Calculated properties

Task: estimate the r²SCAN+rVV10 result for a Lu2WO6(100) (P2/c)/AlN(11-20) (P6_3mc) junction.
Answer: separation work 1.56 J m⁻², smallest cross-interface atomic separation 1.88 angstrom and interface dipole -2.08 eV

Task: estimate the r²SCAN+rVV10 result for a Cu2CdSnTe4(001) (I-42m)/As2Te3(201) (C2/m) junction.
Answer: separation work 0.27 J m⁻², smallest cross-interface atomic separation 2.59 angstrom and interface dipole 0.34 eV

Task: estimate the r²SCAN+rVV10 result for a BaZrO3(110) (Pm-3m)/Gd3Ga5O12(110) (Ia-3d) junction.
Answer: separation work 1.99 J m⁻², smallest cross-interface atomic separation 1.83 angstrom and interface dipole 0.62 eV

Q: What does r²SCAN+rVV10 give for Mo(110)/wurtzite-structured ZnO(11−20) (remark: this method failed a lab check: a work of adhesion's change between two substrates)?
A: The ideal work of separation (W_sep) is 2.41 J m⁻², the work of adhesion Wad (at most 2γ_metal) is 2.41 J m⁻² and the contact angle is 107 degrees.

Task: estimate the r²SCAN+rVV10 result for a PaAs(100) (Fm-3m)/BaO2(001) (I4/mmm) junction (remark: this method failed a lab check: work of separation).
Answer: separation work 4.49 J m⁻²

Q: What does r²SCAN+rVV10 give for a BaMgF4(010) (Cmc2_1)/MgSiAs2(101) (I-42d) junction?
A: The separation work is 0.60 J m⁻², the smallest cross-interface atomic separation is 1.96 angstrom and the interface dipole is -0.39 eV.

Task: estimate the r²SCAN+rVV10 result for a LaOF(100) (P4/nmm)/ZnWO4(110) (P2/c) junction.
Answer: separation work 0.84 J m⁻², smallest cross-interface atomic separation 1.90 angstrom and interface dipole -2.38 eV

Task: estimate the r²SCAN+rVV10 result for Pnma PdSi(101) on Cmcm ZrSi(111).
Answer: separation work 2.48 J m⁻², smallest cross-interface atomic separation 2.30 angstrom and ΔΦ (PdSi relative to ZrSi) 0.69 eV

Q: What does r²SCAN+rVV10 give for a Ge2Sb2Te5(0001) (P-3m1)/Na3As(0001) (P6_3/mmc) junction?
A: The separation work is 0.47 J m⁻², the smallest cross-interface atomic separation is 3.17 angstrom and the interface dipole is 1.83 eV.

Q: What does r²SCAN+rVV10 give for Pnma SnS(100) on P-4m2 AlInAs2(100) [zincblende (110)]?
A: The separation work is 0.46 J m⁻², the smallest cross-interface atomic separation is 2.26 angstrom and the interface dipole is -0.88 eV.

Q: What does r²SCAN+rVV10 give for R-3m NaYS2(0001) on P-3m1 SrMg2Bi2(0001)?
A: The separation work is 0.46 J m⁻², the smallest cross-interface atomic separation is 2.73 angstrom and the interface dipole is -2.05 eV.

Task: estimate the r²SCAN+rVV10 result for Ca(111) on B-ended HfB2(0001) (aluminium diboride structure).
Answer: ideal work of separation (W_sep) 3.67 J m⁻², work of adhesion Wad (at most 2γ_metal) 1.12 J m⁻², contact angle 0 degrees and interfacial spacing d 1.99 angstrom

Task: estimate the r²SCAN+rVV10 result for a Nd(0001) (P6_3/mmc)/NiGe(001) (Pnma) junction.
Answer: separation work 2.97 J m⁻², smallest cross-interface atomic separation 2.66 angstrom and ΔΦ (Nd relative to NiGe) -1.25 eV

Task: estimate the r²SCAN+rVV10 result for Ru(0001)/rhombohedral oxyfluoride-structured YOF(0001) (remark: this method failed a lab check: a work of adhesion's change between two substrates).
Answer: ideal work of separation (W_sep) 0.63 J m⁻², work of adhesion Wad (at most 2γ_metal) 0.63 J m⁻² and contact angle 144 degrees

Task: estimate the r²SCAN+rVV10 result for Tl(0001)/Sr-terminated orthorhombic perovskite-structured SrSnO3(010) (remark: this method failed a lab check: a work of adhesion's change between two substrates).
Answer: ideal work of separation (W_sep) 0.62 J m⁻², work of adhesion Wad (at most 2γ_metal) 0.62 J m⁻² and contact angle 71 degrees

Task: estimate the r²SCAN+rVV10 result for a CsCl(100) (Pm-3m)/BiCuS2(001) (Pnma) junction.
Answer: separation work 0.23 J m⁻², smallest cross-interface atomic separation 2.47 angstrom and interface dipole -0.26 eV